DFT results

La3Ga4 (space group Immm); hybrid DFT (HSE06); density of states N(E) averaged over approximately E_F ± 0.4 eV 0.591 states/eV per atom; shear modulus (VRH average) 36.97 GPa; isotropic Young's modulus in the Voigt–Reuss–Hill (VRH) scheme 90.96 GPa; VRH Poisson's ratio 0.230; polycrystalline longitudinal sound velocity 4.119 km s⁻¹; transverse acoustic velocity v_T in polycrystalline form 2.438 km s⁻¹
LaIr4Se8 (space group R-3m); vdW-DF2; density of states N(E) averaged over approximately E_F ± 0.4 eV 0.465 states/eV per atom
Ca4Y3ScTe8 (space group #166), Ta_{Y}, 1 in 6; DFT (r2SCAN); density of states N(E) averaged over approximately E_F ± 0.4 eV 0.375 states/eV per atom
Pt2AuCu (space group #194), Zn_{Cu}, 25% Zn; DFT (PBEsol); density of states N(E) averaged over approximately E_F ± 0.4 eV 0.577 states/eV per atom
W3Mo5 (space group #99); r2SCAN+SOC; density of states N(E) averaged over approximately E_F ± 0.4 eV 0.535 states/eV per atom
Hf2Si (space group #140), Cd_{Si}, 25% Cd; rev-vdW-DF2; density of states N(E) averaged over approximately E_F ± 0.4 eV 0.667 states/eV per atom
Al4NPAs2 (space group #25), C_{N}, 1 in 4; hybrid DFT (HSE06); density of states N(E) averaged over approximately E_F ± 0.4 eV 0.133 states/eV per atom
Sc3InO2 (space group Pmmn), neutral O vacancy, 24-atom cell; r2SCAN+rVV10; density of states N(E) averaged over approximately E_F ± 0.4 eV 0.433 states/eV per atom
CuAl7 (space group #123), Au_{Cu}, 1 in 4; DFT (r2SCAN) (remark: doubtful); density of states N(E) averaged over approximately E_F ± 0.4 eV 0.328 states/eV per atom
Zr2V3Cr (space group #166), Ta_{Zr}, 1 in 8; DFT (r2SCAN); density of states N(E) averaged over approximately E_F ± 0.4 eV 1.266 states/eV per atom
Ta3Nb (space group #123), V_{Ta}^{×} (next to 4 Nb and 4 Ta), 32-atom cell; DFT (PBEsol) (remark: doubtful); density of states N(E) averaged over approximately E_F ± 0.4 eV 1.206 states/eV per atom
Sr3Ta2O7 (space group #139), V_{O}^{×} (site 3 of 3), 24-atom cell; HSEsol; density of states N(E) averaged over approximately E_F ± 0.4 eV 0.237 states/eV per atom